{"formula": "Ag", "sg": "Im-3m", "xc": "MACE-MPA-0 (machine-learned potential)", "elastic constant C11 [GPa]": 76.22, "elastic constant C12 [GPa]": 81.26, "elastic constant C44 [GPa]": 56.65}
{"formula": "CdPtCl6", "sg": "#166", "xc": "PET-MAD-S 1.6+D3(BJ) (machine-learned potential)", "elastic constant C11 [GPa]": 12.28, "elastic constant C12 [GPa]": 4.77, "elastic constant C13 [GPa]": 8.50, "elastic constant C33 [GPa]": 59.59, "elastic constant C44 [GPa]": 4.64}
{"formula": "MoCoSi2", "sg": "#123", "xc": "MACE-MPA-0 (machine-learned potential)", "elastic constant C11 [GPa]": 156.1, "elastic constant C12 [GPa]": 182.1, "elastic constant C13 [GPa]": 196.2, "elastic constant C33 [GPa]": 450.7, "elastic constant C44 [GPa]": 67.17}
{"formula": "SrCoPO2", "sg": "#123", "xc": "PET-OMat-S (machine-learned potential)", "elastic constant C11 [GPa]": 112.3, "elastic constant C12 [GPa]": 102.5, "elastic constant C13 [GPa]": 38.95, "elastic constant C33 [GPa]": 164.0, "elastic constant C44 [GPa]": -28.87}
{"formula": "NiCuAl", "sg": "#216", "xc": "EAM (force field)", "elastic constant C11 [GPa]": 119.0, "elastic constant C12 [GPa]": 102.7, "elastic constant C44 [GPa]": -2.74}
{"formula": "LiAlBr4", "sg": "#115", "xc": "PET-OMat-S+D3(BJ) (machine-learned potential)", "remark": "doubtful: the cell is unstable against strain in DFT", "elastic constant C11 [GPa]": -27.59, "elastic constant C12 [GPa]": 125.5, "elastic constant C13 [GPa]": 23.72, "elastic constant C33 [GPa]": 39.05, "elastic constant C44 [GPa]": -112.8}
{"formula": "B2 TaRu", "sg": "#221", "xc": "r2SCAN", "remark": "doubtful: the cell is unstable against strain in DFT", "elastic constant C11 [GPa]": 116.7, "elastic constant C12 [GPa]": 346.8, "elastic constant C44 [GPa]": 87.32}
{"formula": "NbSi7C8", "sg": "#156", "xc": "PET-OMAD-S (machine-learned potential)", "elastic constant C11 [GPa]": 425.3, "elastic constant C12 [GPa]": 107.5, "elastic constant C13 [GPa]": 83.96, "elastic constant C33 [GPa]": 481.8, "elastic constant C44 [GPa]": -3.78}
{"formula": "face-centered cubic Ta", "xc": "PBE", "remark": "doubtful: the cell is unstable against strain in DFT", "elastic constant C11 [GPa]": 115.7, "elastic constant C12 [GPa]": 228.1, "elastic constant C44 [GPa]": 65.52}
{"formula": "Ga2CGe", "sg": "#194", "xc": "PET-OMat-S (machine-learned potential)", "elastic constant C11 [GPa]": 72.43, "elastic constant C12 [GPa]": 174.9, "elastic constant C13 [GPa]": 30.83, "elastic constant C33 [GPa]": 144.1, "elastic constant C44 [GPa]": 19.26}
{"formula": "PbTiO3", "sg": "#160", "xc": "PET-OMAD-S (machine-learned potential)", "remark": "doubtful: the cell is unstable against strain in DFT", "elastic constant C11 [GPa]": 238.9, "elastic constant C12 [GPa]": 90.65, "elastic constant C13 [GPa]": 55.16, "elastic constant C33 [GPa]": 190.4, "elastic constant C44 [GPa]": -35.59}
{"formula": "Y2Ni3SbCl", "sg": "R3m", "xc": "MACE-MPA-0 (machine-learned potential)", "elastic constant C11 [GPa]": 56.41, "elastic constant C12 [GPa]": 77.77, "elastic constant C13 [GPa]": 46.31, "elastic constant C33 [GPa]": 96.93, "elastic constant C44 [GPa]": 17.14}
{"formula": "Zr2SnTiO8", "sg": "#121", "xc": "PBE", "remark": "doubtful: the cell is unstable against strain in DFT", "elastic constant C11 [GPa]": 365.1, "elastic constant C12 [GPa]": 137.5, "elastic constant C13 [GPa]": 90.58, "elastic constant C33 [GPa]": 213.2, "elastic constant C44 [GPa]": 10.75}
{"formula": "Gd2CuS4", "sg": "I4/mmm", "xc": "SevenNet-0 (machine-learned potential)", "elastic constant C11 [GPa]": 169.4, "elastic constant C12 [GPa]": 52.55, "elastic constant C13 [GPa]": 60.38, "elastic constant C33 [GPa]": 160.6, "elastic constant C44 [GPa]": -43.49}
{"formula": "LaYCu2Sb4", "sg": "#99", "xc": "MACE-MPA-0 (machine-learned potential)", "elastic constant C11 [GPa]": 115.3, "elastic constant C12 [GPa]": 47.52, "elastic constant C13 [GPa]": 49.85, "elastic constant C33 [GPa]": 96.61, "elastic constant C44 [GPa]": -16.85}
{"formula": "face-centered cubic Nb", "xc": "PBE", "remark": "doubtful: the cell is unstable against strain in DFT", "elastic constant C11 [GPa]": -16.43, "elastic constant C12 [GPa]": 255.3, "elastic constant C44 [GPa]": -52.40}
{"formula": "Co2Mn", "sg": "#140", "xc": "PET-OMat-S (machine-learned potential)", "elastic constant C11 [GPa]": 187.2, "elastic constant C12 [GPa]": 192.5, "elastic constant C13 [GPa]": 154.8, "elastic constant C33 [GPa]": 312.4, "elastic constant C44 [GPa]": 66.91}
{"formula": "TiGe", "sg": "#216", "xc": "r2SCAN", "remark": "doubtful: the cell is unstable against strain in DFT", "elastic constant C11 [GPa]": 63.02, "elastic constant C12 [GPa]": 68.33, "elastic constant C44 [GPa]": -3.22}
{"formula": "MgTiO3", "sg": "P4mm", "xc": "MACE-MPA-0 (machine-learned potential)", "remark": "doubtful: the cell is unstable against strain in DFT", "elastic constant C11 [GPa]": 151.4, "elastic constant C12 [GPa]": 30.46, "elastic constant C13 [GPa]": 20.31, "elastic constant C33 [GPa]": 49.31, "elastic constant C44 [GPa]": -91.96}
{"formula": "NaSnSb", "sg": "P4/nmm", "xc": "PBEsol", "elastic constant C11 [GPa]": 39.41, "elastic constant C12 [GPa]": 21.73, "elastic constant C13 [GPa]": 19.73, "elastic constant C33 [GPa]": 33.28, "elastic constant C44 [GPa]": 3.23}
{"formula": "Pt3CoAl4", "sg": "#146", "xc": "EAM (force field)", "elastic constant C11 [GPa]": 158.2, "elastic constant C12 [GPa]": 153.8, "elastic constant C13 [GPa]": 125.4, "elastic constant C33 [GPa]": 172.9, "elastic constant C44 [GPa]": 2.52}
{"formula": "B1 MgS", "xc": "CHGNet 0.3.0 (machine-learned potential)", "elastic constant C11 [GPa]": 118.6, "elastic constant C12 [GPa]": 52.81, "elastic constant C44 [GPa]": -3.04}
{"formula": "PbZnTe2", "sg": "R3m", "xc": "MACE-MPA-0 (machine-learned potential)", "elastic constant C11 [GPa]": 43.61, "elastic constant C12 [GPa]": 21.53, "elastic constant C13 [GPa]": 18.13, "elastic constant C33 [GPa]": 45.34, "elastic constant C44 [GPa]": -3.99}
{"formula": "TlInBi2", "sg": "#123", "xc": "MACE-MPA-0 (machine-learned potential)", "elastic constant C11 [GPa]": 24.49, "elastic constant C12 [GPa]": 32.39, "elastic constant C13 [GPa]": 22.78, "elastic constant C33 [GPa]": 38.66, "elastic constant C44 [GPa]": 4.79}